PBEsol ΔSCF on r2SCAN+rVV10 geometries run on clean InP(110), surface In atom (bonded to 3 P, and to O of the adsorbate; 0.4 Å below the adsorbate-free surface's top heavy atom) beside intact adsorbed hexafluoroacetylacetone (enol), surface coverage 0.68 nm⁻² (remark: its lab check passed, but had no case like this; its calibration, in a metal, may not carry over) finished: core-level In 3d5/2 binding energy (from the vacuum level of the adsorbate-free surface, calibrated to one measured line) = 448.93 eV